amorphous indium-gallium oxide (1:5 In:Ga), Ga atom (with a share of the trapped electrons; neighbours O at 1.95, 2.04 and 2.15 Å; nearest metal Ga at 2.50 Å; 1.75 Å from the defect) at an O vacancy holding one H (charge -1; as H on metal; the missing O was bonded to 3 Ga; nearest metals Ga at 1.8 Å, Ga at 1.8 Å, Ga at 2.0 Å, Ga at 3.3 Å and Ga at 3.6 Å) | HSE06 on r2SCAN geometries (remark: such values missed their lab check; a learned potential made the glass; metals trap two of the electrons, and in HSE06 such forms are almost never as stable as charge +1) | ⁷¹Ga QCC (C_Q) -26.2 MHz | asymmetry parameter of the nuclear quadrupole interaction 0.51
acetic-acid cleavage of the Si–N bond in SiF3–N(SiH3)2 (Si3N4 cluster model) in aqueous solution, 3 extra explicit H2O, [etchant] = 1 M, associative pathway | ωB97M-V/SMD//B3LYP-D4 (remark: this method missed its lab check) | ΔGRC relative to isolated reactants (T = 25 °C) 28.2 kJ mol⁻¹ | G_rel of the 1st intermediate (adduct, T = 25 °C, referenced to separated reactants) 11.9 kJ mol⁻¹ | Gibbs free energy of the second intermediate (adduct) relative to the separated reactants at 25 °C 11.1 kJ mol⁻¹ | relative free energy of TS3 (2 H transfers, 25 °C, isolated reactants = 0) 47.1 kJ mol⁻¹ | Gibbs energy ΔG at 25 °C of the third intermediate (an adduct) referenced to infinitely separated reactants 11.2 kJ mol⁻¹ | Gibbs energy of the fourth transition state relative to the separated reactants (Si-O forms and 3 H transfers, 25 °C) 36.0 kJ/mol
hexagonal La2O3 (space group P-3m1), Hf on La's site next to Zr on La's site, in its lowest form at each charge | HSE06 (remark: the supercell may bias an open shell's anisotropy; not checked against measurements) | thermodynamic transition level ε(0/-1) relative to the valence band maximum at a hydrostatic volumetric strain of -1.5% 4.977 eV | thermodynamic transition level ε(0/-1) relative to the valence band maximum at a hydrostatic volumetric strain of +1.5% 5.052 eV | ε(0/-1) − E_VBM at -2% biaxial (001) strain 5.001 eV | ε(0/-1) − E_VBM at +2% biaxial (001) strain 4.900 eV | Fermi level above EV at which the stable charge state changes between 0 and -1, for the lowest-energy defect orientation at -1% strain under uniaxial stress along [100] 4.979 eV | Fermi level above EV at which the stable charge state changes between 0 and -1, for the lowest-energy defect orientation at +1% strain under uniaxial stress along [100] 4.985 eV
crystal of (tBuC5H4)2TiCl2, molecular solid, SG P212121, 4 f.u./primitive cell | rev-vdW-DF2 | ρ 1.382 g/cm3 | smallest of the lattice parameters a, b and c 10.337 Å | length of the second-longest crystallographic axis 12.907 Å | longest unit-cell edge 13.007 Å | wavenumber of the lowest-lying optical phonon at the Brillouin zone center 22 1/cm